Calculated properties

tetragonal scheelite KO4I, (001)-oriented surface, t_film = 9.7 Å
functional: PET-OMat-S (machine-learned potential)
surface energy σ: 0.1 J/m^2